Computed values

At the DD-RSH-CAM level, yttrium substituting for zinc in MgZn7Se8 (F-43m) (atomically ordered alloy, substitution at the 4b Wyckoff site, 4 neighbouring Se atoms, average site–Se distance 2.47 Å) shows a distance from the Y atom to its nearest neighbour, Se (charge +1) of 2.69 Å and a displacement of the Y atom from the lattice site (charge +1) of 0.04 Å.